compound & space group & case & functional & remark & result \\
\hline
CrVO4-type indium phosphate & - & substitutional fluorine impurity at the oxygen site (F$_{O}$), site 8f at 0 0.25 0.06 & r2SCAN with HSE06 band edges & further charges may be stable & ZPL for capture of a valence-band hole (initial charge state 0) 3.64 eV; relaxation energy E$_{rel}$ (hole capture, initial charge 0) 1.52 eV; average phonon energy ⟨ħω⟩ for hole trapping at a defect of charge 0 67 meV; lower bound on the Huang–Rhys factor S for hole capture in charge state 0 22.7; classical barrier for nonradiative hole capture in charge state 0 0.74 eV; luminescence peak if a centre of charge 0 captures a hole radiatively 2.12 eV \\
Br$_{2}$CoF$_{2}$Tl$_{2}$ & C2/m & - & r2SCAN+U+rVV10 & - & abs(m$_{spin}$) on Co (SOC) 2.53 Bohr magnetons \\
O$_{19}$Ta$_{6}$Te$_{2}$ & P6$_{3}$/m & substitutional chlorine impurity at the oxygen site (Cl$_{O}$), site 12i at 0.06 0.63 0.56, in the growth that favours it most & r2SCAN+rVV10 with HSE06 band edges & - & formation energy (E$_{F}$ = E$_{g}$/2) 0.81 eV \\
Ga$_{9}$Mn$_{2}$Sc$_{3}$ & Immm & neutral scandium-site vacancy (V$_{Sc}$), site 4i at 0 0 0.3, Sc-rich & r2SCAN & - & E$_{f}$ (unrelaxed) 2.41 eV; change in net magnetic moment 0.6 Bohr magnetons \\
inverse spinel zinc orthostannate & Imma & zinc-site vacancy (V$_{Zn}$), site 4c at 0.25 0.25 0.25 & r2SCAN with HSE06 band edges & further charges may be stable & no. of unpaired electrons for defect charge 0 0.00; no. of unpaired electrons for defect charge -1 1; no. of unpaired electrons for defect charge -2 0.00 \\
Ba$_{4}$O$_{10}$PtTi$_{2}$ & Cmce & barium-site vacancy (V$_{Ba}$), site 8f at 0 0.23 0.1 & r2SCAN with HSE06 band edges & further charges may be stable & trap level E$_{t}$ − E$_{v}$ (2-/-) 0.92 eV; trap depth E$_{c}$ − E$_{t}$ (2-/-) 2.79 eV \\
barium ditelluride & Pnma & (001) face, outermost layer Te, subsurface Te, from the bulk band edges & HSE06 & - & electron affinity χ 4.59 eV \\
wurtzite gallium nitride & P6$_{3}$mc & complex formed by a hydrogen interstitial and a substitutional cadmium impurity at the gallium site (H$_{i}$–Cd$_{Ga}$) & HSE06 & - & E$_{bind}$ for p-type limit, E$_{F}$ = E$_{v}$ (isolated defects minus complex) 0.70 eV; E$_{bind}$ for E$_{F}$ = E$_{v}$ + E$_{g}$/2 (isolated defects minus complex) 1.17 eV; E$_{bind}$ for n-type limit, E$_{F}$ = E$_{c}$ (isolated defects minus complex) 0.44 eV; E$_{bind}$ for neutral pair from neutral constituents (isolated defects minus complex) 3.90 eV \\
C15 LaRu$_{2}$ & Fd$\bar{3}$m & neutral ruthenium-site vacancy (V$_{Ru}$), Ru-rich & r2SCAN & - & defect formation enthalpy ΔH$_{f}$ 0.77 eV \\
calcite-type magnesium carbonate & - & magnesium-site vacancy (V$_{Mg}$) & r2SCAN with HSE06 band edges & further charges may be stable & 0–0 transition energy for electron capture starting from charge state -1 4.41 eV; lattice relaxation energy for electron capture by the -1 charge state 1.35 eV; average phonon energy ⟨ħω⟩ for electron trapping at a defect of charge -1 113 meV; Huang–Rhys factor (lower bound) for electron capture in the -1 charge state 12.0; classical barrier for electron capture by multiphonon emission at a center of charge -1 1.72 eV; peak photon energy emitted if electron capture by the -1 charge state is radiative 3.06 eV \\
Au3ScO6 & P-1 & interstitial O, in equilibrium with the phases into which the crystal would decompose & r2SCAN with HSE06 band edges & further charges may be stable & charge-state 0 formation energy (E$_{F}$ at the VB maximum) 2.01 eV; charge-state -1 formation energy (E$_{F}$ at the VB maximum) 4.08 eV; charge-state -2 formation energy (E$_{F}$ at the VB maximum) 6.64 eV \\
Al$_{2}$As$_{4}$Ca$_{3}$ & C2/c & arsenic-on-aluminum antisite defect (As$_{Al}$) & r2SCAN with HSE06 band edges & further charges may be stable & emission bandwidth at 300 K for hole capture by a center of charge -2 0.37 eV \\
chalcopyrite magnesium silicon arsenide & - & arsenic-on-silicon antisite defect (As$_{Si}$) & r2SCAN with HSE06 band edges & - & ZPL for capture of a valence-band hole (initial charge state 0) 1.19 eV; relaxation energy E$_{rel}$ (hole capture, initial charge 0) 0.18 eV; average phonon energy ⟨ħω⟩ for hole trapping at a defect of charge 0 29 meV; lower bound on the Huang–Rhys factor S for hole capture in charge state 0 6.0; classical barrier for nonradiative hole capture in charge state 0 1.45 eV; luminescence peak if a centre of charge 0 captures a hole radiatively 1.01 eV \\
Zr5C4 & R-3m & C and Zr on each other's sites, charge: 0 & r2SCAN & ends as another defect, in which an exchanged atom lies far from the site that it was given & formation energy of a close antisite pair 11.95 eV \\
BeCd$_{2}$O$_{3}$ & Cmc2$_{1}$ & beryllium-site vacancy (V$_{Be}$), in the growth that favours it most & r2SCAN with HSE06 band edges & further charges may be stable & formation energy (E$_{F}$ = E$_{g}$/2) 3.83 eV \\
Ni2SiO4 & Pnma & Ni and Si on each other's sites, charge: 0 & r2SCAN+U & - & formation energy of a close antisite pair 3.17 eV \\
MnO$_{4}$SiZn & Cmcm & (001) face, outermost layer a half-occupied layer of Mn, subsurface O, from the bulk band edges & r2SCAN+U & - & E$_{vac}$ − E$_{VBM}$ 5.54 eV \\
Na$_{2}$Ni(SeO$_{4}$)$_{2}$·2H$_{2}$O & P$\bar{1}$ & (01$\bar{2}$) face, outermost layer H, subsurface H, 2 O and Na, from the bulk band edges & HSE06 & - & electron affinity χ 2.70 eV \\
β-gallium oxide & C2/m & complex formed by a substitutional tin impurity at the gallium site and a substitutional chlorine impurity at the oxygen site (Sn$_{Ga}$–Cl$_{O}$) & PBE0 & at or just beyond a band edge in HSE06 & trap level E$_{t}$ − E$_{v}$ (0/2+) 4.60 eV; trap depth E$_{c}$ − E$_{t}$ (0/2+) 0.30 eV \\
Ag$_{3}$S$_{4}$Ta & P$\bar{4}$3m & substitutional nickel impurity at the tantalum site (Ni$_{Ta}$), in the growth that favours it most & r2SCAN+rVV10 with HSE06 band edges & further charges may be stable & formation energy (E$_{F}$ = E$_{g}$/2) 2.44 eV \\
lithium indium diselenide & Pna2$_{1}$ & indium-on-lithium antisite defect (In$_{Li}$), in the growth that favours it most & r2SCAN+rVV10 with HSE06 band edges & - & charge-state +2 formation energy (E$_{F}$ at the VB maximum) -2.39 eV; charge-state 0 formation energy (E$_{F}$ at the VB maximum) 1.46 eV \\
delta-tungsten trioxide & - & oxygen-site vacancy (V$_{O}$), site 2i at 0.22 0.03 1.01 & r2SCAN with HSE06 band edges & further charges may be stable & trap level E$_{t}$ − E$_{v}$ (+/2+) 2.93 eV; trap depth E$_{c}$ − E$_{t}$ (+/2+) 0.04 eV; trap level E$_{t}$ − E$_{v}$ (0/+) 2.96 eV; donor ionization energy (0/+) 0.01 eV \\
Co$_{0.833}$Ni$_{2.167}$V$_{2}$O$_{8}$ & Cmce & disordered solid solution & r2SCAN+U & - & formation energy per atom -1.90 eV per atom \\
CaZr$_{0.875}$V$_{0.125}$O$_{3}$ & Pnma & disordered solid solution & HSE06 & - & calculated bandgap energy 2.73 eV \\
cubic Laves phase Pt$_{2}$Sr & - & (100) face, outermost layer a half-occupied layer of Pt, subsurface Sr & r2SCAN & - & WF 3.24 eV \\
4H-silicon carbide & P6$_{3}$mc & complex formed by a substitutional sulfur impurity at the carbon site and a substitutional germanium impurity at the silicon site (S$_{C}$–Ge$_{Si}$) & HSE06 & shallow levels aren't counted & highest stable q 2 e; lowest stable q 0 e \\
M'-type yttrium tantalate & - & oxygen vacancy migration, ion charge: -2, path: the easiest & r2SCAN on a learned potential's paths & - & migration barrier 0.97 eV \\
P$_{3}$Sr & C2/m & small hole polaron & r2SCAN & no self-trapped carrier was found & self-trapping energy E$_{ST}$ 0.00 eV \\
Zr2ON2 & P1 & Tb on Zr's site, site 1a at 0.79 0.32 0.04, in the growth that favours it most & r2SCAN with HSE06 band edges & further charges may be stable & formation energy (E$_{F}$ = E$_{g}$/2) 1.55 eV \\
antiperovskite tetramanganese nitride & - & dilute-limit Cu incorporation & r2SCAN & it replaces Mn & enthalpy of solution at saturation 0.07 eV; solute relaxation volume -1.8 Å³ per solute atom \\
LuSn$_{2}$ & Cmcm & (001) face, outermost layer LuSn$_{2}$, subsurface LuSn$_{2}$ & r2SCAN & - & γ$_{surf}$ 0.95 J/m^2 \\
ordered Ga$_{0.2}$Al$_{0.8}$Sb & Imm2 & interstitial aluminum (Al$_{i}$) & HSE06 & further charges may be stable & trap level E$_{t}$ − E$_{v}$ (0/+) 1.58 eV; donor ionization energy (0/+) 0.02 eV \\